Task: estimate the TASK result for rhombohedral indium gallium titanium antimonide InGa3TiSb5 [#160] (keeping the InGa3AlSb5 lattice).
Answer: net magnetic moment 0.10 μB per atom

Q: What does HSE06 give for InAlP2 [I-42d]?
A: The volume is 22.9 Å³ per atom.

Task: estimate the TPSS result for rhombohedral tin mercury selenide SnHgSe2 [#160].
Answer: mean electron effective mass 0.38 electron masses

Q: What does r²SCAN give for BaAgO2 [P4/mmm]?
A: The lattice constant a is 4.272 Å, the lattice constant c is 3.670 Å, the density is 6.873 g/cm³, the mean distance to the nearest neighbour is 2.306 Å and the mean distance from O to its 2 nearest neighbours is 2.136 Å.